Calculated properties

| compound | space group | functional | enthalpy of formation [eV per atom] | expt. |
|---|---|---|---|---|
| La1 O9 Sb5 | Cm | r²SCAN+rVV10 | -1.8 | - |
| intermetallic Fe13Pt3 | Amm2 | r2SCAN | -0.1 | - |
| silver cadmium aluminum sulfide AgCd2AlS4 | Pmn21 | r²SCAN+rVV10 | -0.8 | - |
| As1 Se2 Te1 | P1 | optB86b-vdW | 0.0 | - |
| columbite-type nickel(II) metavanadate | - | HSE06 | -2.2 | - |
| TaCu2 | P6/mmm | r2SCAN | 0.0 | - |
| orthorhombic cadmium diphosphide | - | r²SCAN+rVV10 | -0.2 | - |
| rock-salt thorium(IV) carbide | Fm-3m | r2SCAN | -0.4 | formation enthalpy = -125 kJ/mol (NaCl type) |
| intermetallic FePd4 | I4/m | r2SCAN | -0.1 | - |
| MnAl3 | P42/mnm | r2SCAN | -0.1 | MnAl3 (phase not stated): formation enthalpy = -15.3 kcal/mol, or -0.166 eV/atom (298 K) |
| intermetallic Sm3CoGa2 | Pnma | r2SCAN | -0.5 | - |
| RbLiCdO2 | C2/m | r2SCAN | -1.5 | - |